Computed values

Task: estimate the HISS+SOC result for C8H21NO4Se (P-1) (constrained to the C8H21NO4S lattice).
Answer: calculated smallest direct gap 7.048 eV

Task: estimate the r2SCAN+D3(BJ) result for C4Te6 (P21/c).
Answer: calculated smallest direct gap 0.568 eV

Task: estimate the HSEsol result for ZrFe2Sn (Fm-3m).
Answer: calculated smallest direct gap 1.643 eV

Task: estimate the HSE06@PBE result for In6WO12 (R-3) (uniaxial strain ∥ [0001]: +2.4%).
Answer: calculated smallest direct gap 3.569 eV

Q: What does DSH give for p-chloranil (C6Cl4O2) (-1.5% isotropic strain within the (001) plane)?
A: The calculated smallest direct gap is 4.383 eV.

Q: What does DFT-HSE06 give for BeMnSe2 (I-42d)?
A: The calculated smallest direct gap is 3.537 eV, the hole mass (harmonic mean over directions) is 0.543 m_e, the largest spin moment on one atom is 4.444 μB and the median energy of the optical transitions is 7.148 eV.

Task: estimate the r2SCAN+D3(BJ) result for Cu2ZrS3 (P21/m).
Answer: calculated smallest direct gap 0.746 eV

Q: What does HISS give for C16H24Cl2N2O4 (P-1) (+2% isotropic strain within the (001) plane)?
A: The calculated smallest direct gap is 2.961 eV.